First-principles data

Formula	System	Method	Remark	Result
S→Ir substitution (S in place of Ir) at the Σ3 (112)[1-10] symmetric tilt GB in CsCl-structure IrAl	most stable site, one solute atom per 0.88 nm²	r2SCAN	-	shortest S-Al distance from the solute 2.30 Å; shortest S-Ir distance from the solute 2.32 Å; QTAIM charge of the S solute -1.38 e; V$_{Voronoi}$ of the S solute 14.2 Å^3
amorphous In2O3	In atom (bonded to 5 O; to 6 O without the defect; 3.22 Å from the defect) at interstitial H (charge -1; as H on metal; nearest metals In at 1.8 Å, In at 2.3 Å, In at 2.5 Å, In at 2.5 Å and In at 3.2 Å)	r2SCAN	not checked against measurements; a learned potential made the glass; usually not the lowest form at this charge; without the cell's charged background, about 0.2 eV higher per unit of positive charge; with the core hole its sign may differ	In 1s binding energy shift in the initial-state approximation, relative to the In mean in the pristine film 0.41 eV; initial-state In 1s core-level binding energy shift relative to the same atom in the defect-free structure 0.34 eV
non-crystalline Si$_{3}$N$_{4}$ with areal densities of 4.3 fluorine atoms/nm² and 4.3 NH groups/nm²	etch step (*N)SiF3 + HF(g) → *NH + SiF4(g) (HF breaking the last Si-N back bond; once the site has reacted with 2 HF), at the Si that starts bonded to F at 1.57, F at 1.58, F at 1.58 and N at 1.67 Å, whose 1.67 Å bond breaks, 1.16 nm² cell	HSE06-D3(BJ)//r2SCAN+rVV10	not checked against measurements; one patch of a glass that a learned potential made; one site of one small amorphous model; the surface is metastable, as it has a lower form	adsorption energy ΔE$_{ads}$ of the unreacted species (more negative = more strongly bound) -0.28 eV
uncovered (110) face of molybdenum	surface Mo atom (bonded to 10 Mo, and to 2 F and W of the adsorbate; 0.1 Å below the adsorbate-free surface's top heavy atom) beside intact adsorbed WF6, coverage 0.89 per nm²	PBEsol ΔSCF on r2SCAN+rVV10 geometries	its lab check passed, but had no case like this; partly dissociated, with a bond stretched by over 18%; at best metastable, as a reacted form is lower	binding energy E$_{b}$ of the molybdenum 3d5/2 level with respect to the Fermi energy after calibration to one experimental line 227.88 eV; Mo 3d5/2 CLS relative to the substrate component -0.01 eV